DFT results

Calculations on Mn substituting for Al (Mn_Al) in monoclinic ordered In₀.₁₂₅Al₀.₈₇₅N [Cm, #8] (an ordered alloy, on the 4b site with 4 N neighbours at a mean 1.90 Å) with r2SCAN meta-GGA yield a nearest-neighbour Mn–N distance, charge state +2 of 1.79 Å, a Mn dopant offset from the lattice site at q = +2 of 0.02 Å, a nearest-neighbour Mn–N distance, charge state +1 of 1.85 Å, a Mn dopant offset from the lattice site at q = +1 of 0.03 Å, a nearest-neighbour Mn–N distance, charge state 0 of 1.92 Å and a Mn dopant offset from the lattice site at q = 0 of 0.02 Å.
Calculations on Mn substituting for B (Mn_B) in hexagonal boron nitride with DD-RSH-CAM yield a nearest-neighbour Mn–N distance, charge state +1 of 1.81 Å, a Mn dopant offset from the lattice site at q = +1 of 1.00 Å, a nearest-neighbour Mn–N distance, charge state 0 of 1.81 Å, a Mn dopant offset from the lattice site at q = 0 of 1.02 Å, a nearest-neighbour Mn–N distance, charge state -1 of 1.94 Å and a Mn dopant offset from the lattice site at q = -1 of 1.12 Å.
Calculations on the Mn interstitial (Mnᵢ) in wurtzite aluminum nitride [P6₃mc, #186] with r2SCAN meta-GGA (remark: this charge state isn't settled) yield a nearest-neighbour Mn–N distance, charge state +2 of 2.07 Å and a nearest-neighbour Mn–N distance, charge state 0 of 2.05 Å.